Calculated properties

Compound & Space group & System & Functional & Remark & Result \\
\hline
CHCCHCC* → CHCCH* + C2* on Mo(110) & - & - & harmonic transition-state theory on RPBE//rev-vdW-DF2 & the barrier may be too low, as DFT didn't follow the whole path & log10(k$_{1}$/s⁻¹), forward step, T = 200 °C 2.7; log10(k$_{1}$/s⁻¹), forward step, T = 300 °C 4.5; log10(k$_{1}$/s⁻¹), forward step, T = 400 °C 5.7; log10(k$_{rev}$/s⁻¹) at 300 °C, per site at unit coverages 0.5 \\
EI fragmentation RuF(CO)$_{3}$ + e⁻ → [CO]⁺ + RuF(CO)$_{2}$ + 2e⁻ (gas phase) & - & - & ωB97M-V//ωB97X-D3(BJ) & not checked against measurements & thermochemical threshold E$_{th}$(0 K) 15.26 eV \\
hydroxylated ZrO$_{2}$(-111) in the monoclinic phase, with 4.5 bridging OH/nm² & - & reaction butanal → butanal* (bound by its C and its O), simulation cell cross-section 1.33 nm² & r²SCAN+rVV10 & this method missed its lab check on barriers & E$_{TS}$ relative to the separated reactants -1.15 eV \\
amorphous In-Ga-Zn-O (In:Ga:Zn = 1:1:2) & - & O atom (bonded to 2 In and 1 Zn at 1.92 to 2.12 Å), pristine structure from quench run 2 & HSE06 on r²SCAN geometries & such values missed their lab check; a learned potential made the glass & ¹⁷O quadrupole coupling constant (C_Q) 4.45 MHz \\
otherwise H-terminated Si(001)-(2×1) with rebonded SB steps & - & reaction H2O(g) → OH* + H* (dissociative adsorption) at the two atoms of the upper terrace's last dimer (bare Si and bare Si), periodic surface cell, 4.73 nm² & transition-state theory on r²SCAN+rVV10 & this method missed its lab check on barriers & log10 r (r in s⁻¹ per free site), from the gas phase at 1 Torr and 800 °C 4.7; log10 r (r in s⁻¹ per free site), from the gas phase at 1 Torr and 1000 °C 4.4 \\
aqueous cleavage of the Si-H bond of Si(SiH3)(NH2)(OH)-H (a cluster model of silicon with nitrogen) by F⁻ & - & associative alternative to the lowest reaction path identified, at 1 M etchant with 3 more explicit waters & LC-ωPBE-D3(BJ)/SMD//B3LYP-D4 & this method missed its lab check & activation free energy at 25 °C (largest rise from the reactants or any earlier minimum) 94.9 kJ/mol \\
thermal ALD cycle Ru(chd)(CO)$_{3}$ / purge / HCOOH / purge for Ru on Ru(0001) & - & doses: 10 Pa for 2 s then 100 Pa for 10 s, with 5 s purges, chd: 1,3-cyclohexadiene & a mean-field microkinetic model on rev-vdW-DF2 (worse than guessing on published processes) & this model missed its lab check; the model has no sink for the precursor's carbon, so any that stays limits growth; by-products leave only because the model's crowding weakens their binding; unlimited, CVD-like growth from an endless supply of gas, with solid C favoured & net Ru GPC at 100 °C 1.1 atoms/nm²; net Ru GPC at 200 °C 960 atoms/nm²; net Ru GPC at 300 °C 22000 atoms/nm²; net Ru GPC at 400 °C 120000 atoms/nm² \\
amorphous Si3N4 with 4.3 NH2 and 4.3 NH per nm² & - & F atom (bonded to Hf; accepting an H bond from N; F-Hf 1.95 Å) of intact adsorbed HfF4, coverage 0.86 per nm² & r²SCAN ΔSCF on r²SCAN+rVV10 geometries & not checked against measurements; one small patch, and a learned potential made the glass; the surface is metastable, as it has a lower form & ΔBE(F 1s) vs. F bonded to Hf in HfF$_{4}$(g) -3.56 eV; initial-state F 1s chemical shift referenced to Hf-bonded F in the free HfF$_{4}$ molecule -2.16 eV; F 1s BE shift due to final-state effects, referenced to F bound to Hf in HfF$_{4}$ vapor -1.40 eV \\
amorphous oxide of In and Ga in the atomic ratio 1:5 & - & O atom (bonded to 3 Ga; 3.03 Å from the defect) at interstitial H (charge -1; as a hydroxyl; nearest metals Ga at 2.6 Å, Ga at 2.6 Å, Ga at 2.7 Å, Ga at 2.8 Å and Ga at 2.8 Å) & DFT (r2SCAN) & such values missed their lab check; a learned potential made the glass; metals trap two of the electrons, and in HSE06 such forms are almost never as stable as charge +1; includes a lasting rearrangement of the glass; the sign means little, as η is near 1 & ¹⁷O quadrupole coupling constant (C_Q) -5.10 MHz; quadrupolar asymmetry parameter η$_{Q}$ 0.98 \\
the gas-phase reaction MnI → Mn + I & - & - & a collision-limit estimate on ωB97M(2)//PBE0-D3(BJ) & not checked against measurements & log10 of the upper-bound first-order rate constant (s⁻¹) in the high-pressure limit at 200 °C -10.8; log10 of the upper-bound first-order rate constant (s⁻¹) in the high-pressure limit at 300 °C -6.5; log10 of the upper-bound first-order rate constant (s⁻¹) in the high-pressure limit at 400 °C -3.5 \\
amorphous oxide of Ga and Zn in the atomic ratio 5:1 & - & Ga atom (bonded to 4 O; 3.29 Å from the defect) at an O vacancy holding two H (charge 0; as two H on metals; the missing O was bonded to 3 Ga; nearest metals Ga at 1.6 Å, Ga at 2.0 Å, Ga at 2.1 Å, Ga at 3.5 Å and Ga at 3.5 Å) & DFT (r2SCAN) & not checked against measurements; a learned potential made the glass; with the core hole its sign may differ & initial-state ΔBE(Ga 1s) vs. the Ga mean in the defect-free film 0.06 eV; initial-state Ga 1s core-level binding energy shift relative to the same atom in the defect-free structure -0.24 eV \\
InGaZnO$_{4}$ quenched into the amorphous state at 3 K ps⁻¹ & - & O atom (of a hydroxyl; neighbours Ga at 1.94 Å (which has 4 O), Zn at 2.08 Å (4 O), In at 2.46 Å (5 O); H at 0.979 Å; 0.98 Å from the defect) at interstitial H (charge -1; as a hydroxyl; nearest metals Ga at 2.4 Å, In at 2.4 Å, Zn at 2.4 Å, In at 2.7 Å and Ga at 3.4 Å) & DFT (r2SCAN) & such values missed their lab check; a learned potential made the glass; metals trap two of the electrons, and in HSE06 such forms are almost never as stable as charge +1; includes a lasting rearrangement of the glass & ¹⁷O quadrupole coupling constant (C_Q) -5.22 MHz; quadrupolar asymmetry parameter η$_{Q}$ 0.20 \\
peroxide O-O dimer (self-trapped holes, defect charge +2) in amorphous In-Zn-O (1:1 In:Zn) & - & on atoms within a few Å of an O site at the VBM, initially bonded to Zn (1.90 Å), Zn (1.92 Å) and In (2.13 Å) & DD-PBE0 & a learned potential made the glass; not checked against measurements, and a related check on crystals missed; a single hole may be bound too weakly; one site in one model; includes a lasting rearrangement of the glass & correlation energy U -0.88 eV \\
amorphous In-Zn oxide (In:Zn = 5:1) & - & Zn atom (neighbours O at 1.94, 1.98 and 2.05 Å; H at 1.73 Å; nearest metal Zn at 3.07 Å; 1.73 Å from the defect) at an O vacancy holding two H (charge +2; as one H on metal and a hydroxyl; the missing O was bonded to 4 In and 1 Zn; nearest metals Zn at 2.0 Å, In at 2.3 Å, In at 2.6 Å, In at 2.7 Å and In at 2.8 Å) & r²SCAN ΔSCF & not checked against measurements; a learned potential made the glass; without the cell's charged background, about 0.2 eV higher per unit of positive charge & Zn 2p core-level shift (CLS) from the mean Zn binding energy in the pristine film 0.47 eV \\
gas-phase reaction GaMe2(StBu) → GaMe2(SH) + Me2C=CH2 & - & - & CCSD(T)//PBE0-D3(BJ) & not checked against measurements & ΔH$_{rxn}$ at 298 K 67.7 kJ/mol \\
gaseous hfac & - & name: the neutral radical of the hexafluoroacetylacetonato ligand & binary-encounter-Bethe (BEB) theory on Hartree-Fock orbitals with an ωB97M-V threshold & not checked against measurements & electron energy at the ionization cross section maximum 116 eV \\
W$_{2}$B & I4/mcm & geometry optimized at the r²SCAN level & r²SCAN + Boltzmann transport with a constant mean free path & this method missed its lab check; the lattice has imaginary phonons at 295 K in one or more functionals & ordinary Hall coefficient for B ∥ a and ω$_{cτ}$ ≪ 1 at 295 K (R$_{H}$ < 0 for electrons) -2.21 ×10⁻¹⁰ m³/C; 295 K low-field ordinary Hall coefficient (B along c, electrons negative, holes positive) -0.310 ×10⁻¹⁰ m³/C; 295 K ordinary Hall coeff. (low field, avg. over directions, − for electrons, + for holes) -1.58 ×10⁻¹⁰ m³/C \\
clean (111) surface of platinum & - & one impact of a neutral 6.8 eV Xe atom, incident angle 30° (0° = normal), undeflected path 1.18 Å from one Pt and 1.58 Å from a second, both in the top layer, sample at 0 K, depths referenced to the topmost host atom, negative outward & r²SCAN molecular dynamics & one trajectory, not a mean & projectile depth d(t = 123.2 fs) -1.82 Å; projectile depth d(t = 159.2 fs) -2.13 Å; projectile depth d(t = 195.2 fs) -2.59 Å; projectile depth d(t = 225.2 fs) -3.00 Å; projectile depth d(t = 291.2 fs) -3.90 Å; projectile depth d(t = 327.2 fs) -4.37 Å \\
the gas-phase protolysis MoF6 + H2O2 → Mo(OOH)F5 + HF & - & - & ωB97X-D3(BJ) & - & ΔS‡(298 K, 1 bar) relative to separated reactants on the singlet surface -163.8 J/(mol K); ΔE$_{ZPE}$ (singlet TS minus separated reactants) 0.4 kJ/mol \\
2×1 reconstruction of the Si$_{0.5}$Ge$_{0.5}$ (100) surface terminated with one hydrogen per dimerized atom & - & reaction Ge-H* + Si2H6 → Ge-SiH2(SiH3)* + H2, A = 1.22 nm², P = 10 Pa & transition-state theory on optB88-vdW//r²SCAN+rVV10 & r2SCAN+rVV10 missed its lab check on sticking probabilities; one random arrangement of the alloy & base-10 logarithm of the per-site net rate in s⁻¹ at 150 °C, assuming no competing reactions -16.2; base-10 logarithm of the per-site net rate in s⁻¹ at 250 °C, assuming no competing reactions -13.0; base-10 logarithm of the per-site net rate in s⁻¹ at 350 °C, assuming no competing reactions -10.7; base-10 logarithm of the per-site net rate in s⁻¹ at 450 °C, assuming no competing reactions -9.1 \\
unsupported 5-cation-layer (111) slab cleaved from ferroelectric o-Hf$_{0.5}$Zr$_{0.5}$O$_{2}$ (Pca21) & - & polar direction c, Hf/Zr/Hf/Zr plane sequence, each surface loses 4 O per 45 Å² cell and gains 2 F per O lost & r²SCAN+rVV10 & not checked against measurements & average bond length d$_{avg}$ of O coordinated to 3 metal atoms at the surface with positive polarization charge 2.08 Å; average Bader charge on O atoms bonded to 3 cations at the positively polarized surface -1.28 e; average bond length d$_{avg}$ of O coordinated to 4 metal atoms at the surface with positive polarization charge 2.21 Å; average Bader charge on O atoms bonded to 4 cations at the positively polarized surface -1.33 e \\
surface Si vacancy on Rh/Si-terminated RhSi(010) (MnP structure) & - & ideal bulk termination & r²SCAN + transition-state theory with r²SCAN vibrations & this method missed its lab check on pure metals' adatoms; a lower path may exist & log₁₀(D$_{⊥}$ / cm² s⁻¹) of the defect at 300 °C, perpendicular to [100] -13.1; log10 of the surface mass-transport diffusivity δD (cm³/s) at 100 °C across [100], stoichiometric crystal -37.8; log10 of the surface mass-transport diffusivity δD (cm³/s) at 300 °C across [100], stoichiometric crystal -27.6; log10 of the surface mass-transport diffusivity δD (cm³/s) at 400 °C across [100], stoichiometric crystal -24.8 \\
clean tungsten (110) surface & - & reaction MoO2Cl2 → MoOCl2* + O* at a full inhibitor layer of 3-hexyne (bound by hexyne → C6H9* + ½ H2; 3.4 per nm²), simulation cell cross-section 1.48 nm² & optB88-vdW//r²SCAN+rVV10 & not checked against measurements; from a constrained structure, not a true saddle; the top may be a constrained point on the way into the layer & E$_{TS}$ relative to the separated reactants -0.14 eV; increase in TS energy caused by the inhibitor, relative to the uninhibited surface, each at its best site 4.15 eV \\
the gas-phase dissociative electron attachment e⁻ + nPrCHO → CH2CHO + C2H5⁻ & - & parent molecule: butanal & PBE0-D3(BJ)//ωB97X-D3(BJ) & not checked against measurements & thermochemical threshold E$_{th}$(0 K) 3.71 eV \\